Formula & Symmetry & Theory & Remark & Result \\
\hline
HfGeS$_{2}$ & R$\bar{3}$m & PET-OMat-S (machine-learned potential) & - & stiffness matrix element C44 19.64 GPa; polycrystalline Poisson's ratio ν (Hill average) 0.271 \\
In$_{4}$P$_{3}$Sb & I$\bar{4}$2m & PET-OMat-S (machine-learned potential) & - & stiffness matrix element C44 37.63 GPa; polycrystalline Poisson's ratio ν (Hill average) 0.267; calculated Vickers hardness (empirical relation) 4.244 GPa; longitudinal wave speed c$_{L}$ in a polycrystal 4.262 km/s; S-wave velocity of the polycrystalline material 2.403 km/s; Debye temperature from elastic constants 259.8 K \\
PtIrSi & F$\bar{4}$3m & DFT-LDA & - & stiffness matrix element C44 69.20 GPa; polycrystalline Poisson's ratio ν (Hill average) 0.335; longitudinal wave speed c$_{L}$ in a polycrystal 5.083 km/s; S-wave velocity of the polycrystalline material 2.533 km/s; Debye temperature from elastic constants 345.5 K \\
Hf$_{2}$CrPd & Fm$\bar{3}$m & GGA-PBEsol & - & stiffness matrix element C44 54.85 GPa; polycrystalline Poisson's ratio ν (Hill average) 0.341; longitudinal wave speed c$_{L}$ in a polycrystal 4.388 km/s; S-wave velocity of the polycrystalline material 2.158 km/s; Debye temperature from elastic constants 282.7 K \\
Ti6In2O & P-3m1 & HISS & doubtful: the cell is unstable against strain in DFT & stiffness matrix element C44 74.80 GPa; polycrystalline Poisson's ratio ν (Hill average) 0.255; longitudinal wave speed c$_{L}$ in a polycrystal 6.394 km/s; S-wave velocity of the polycrystalline material 3.670 km/s; Debye temperature from elastic constants 483.5 K \\
La$_{2}$PdAl$_{6}$ & P$\bar{3}$m1 & PET-MAD-S 1.6 (machine-learned potential) & - & stiffness matrix element C44 44.03 GPa; polycrystalline Poisson's ratio ν (Hill average) 0.257; longitudinal wave speed c$_{L}$ in a polycrystal 4.829 km/s; S-wave velocity of the polycrystalline material 2.761 km/s; Debye temperature from elastic constants 331.9 K \\
BaInO$_{6}$I & P312 & PET-MAD-S 1.6 (machine-learned potential) & - & stiffness matrix element C44 32.61 GPa; polycrystalline Poisson's ratio ν (Hill average) 0.320; longitudinal wave speed c$_{L}$ in a polycrystal 4.928 km/s; S-wave velocity of the polycrystalline material 2.534 km/s; Debye temperature from elastic constants 333.7 K \\
Ca$_{2}$IrGaN & P4/mmm & PET-OMat-S (machine-learned potential) & - & stiffness matrix element C44 39.48 GPa; polycrystalline Poisson's ratio ν (Hill average) 0.290; longitudinal wave speed c$_{L}$ in a polycrystal 4.607 km/s; S-wave velocity of the polycrystalline material 2.507 km/s; Debye temperature from elastic constants 309.1 K \\